## trigonal In3B3As4Sb2 (space group No. 156)
PET-OMat-S (machine-learned potential) results
bulk modulus B: 60 GPa

## BaIr2Ni (space group R-3m)
MACE-MPA-0 (machine-learned potential) results
bulk modulus B: 90 GPa

## rhombohedral ordered In0.125Ga0.875Sb (space group No. 160)
PBEsol results
bulk modulus B: 50 GPa

## rhombohedral In7P2AsSb4 (space group No. 160)
PET-OMAD-S (machine-learned potential) results
bulk modulus B: 47 GPa

## VRuCo2 (space group P4/mmm)
HSE12s results
bulk modulus B: 285 GPa

## tetragonal BaCa2PBi (space group No. 99)
PBEsol results
bulk modulus B: 28 GPa

## trigonal In2AlSbAs2 (space group No. 156)
PBEsol results
bulk modulus B: 54 GPa

## trigonal ordered InP0.25Sb0.75 (space group No. 156)
SevenNet-0 (machine-learned potential) results
bulk modulus B: 37 GPa